OH-terminated amorphous InGaZnO4 (6.9 OH nm⁻²), reaction O-ZnCl* + H2O → O-Zn(OH)* + HCl (co-reactant's ligand exchange; following O-H* + ZnCl2 → O-ZnCl* + HCl; the grafted Zn is bonded to one O and one OH of the surface), periodic cell with a 1.16 nm² cross section; r2SCAN+rVV10 (remark: one patch of a glass that a learned potential made); d_Zn–O (newly formed bond, final state) 1.87 Å